- antipolar Pbca HfO2 (100) slab in vacuum (6 cation layers), indexing cell: 10.0 × 5.2 × 5.0 Å, supercell: 2×1, surfaces: bare: r2SCAN+rVV10 (remark: the same calculation in HSE06 missed its lab check; the k-mesh can miss a band edge) mean bulk-based ionization potential (IP) of the top and bottom surfaces 8.68 eV